Calculated properties

isolated Mo adatom on Cu(111) with 25% Pd in the top layer | RPBE (remark: not checked against measurements; the added element's arrangement is assumed) | ΔE_hop, easy direction 0.078 eV
a free-standing (101) film of 8 cation layers cut from polar orthorhombic (Pca21) Hf0.5Zr0.5O2, polar axis c, Hf and Zr in alternate planes, with 3 × (O replaced by 2 F) on each face per 37 Å² cell | PBEsol on r²SCAN+rVV10 geometries (remark: not checked against measurements; includes the effect of the field from its faces' net charge) | slab excess energy over the bulk crystal and isolated HF and H2O at 0 K, divided by the combined area of both faces -0.751 J/m2 | formation energy relative to bulk monoclinic P21/c and gas-phase HF and H2O at 0 K -160.5 meV per cation | ΔE per O → 2 F exchange vs. the bare slab (HF in, H2O out, negative if favorable) -1.978 eV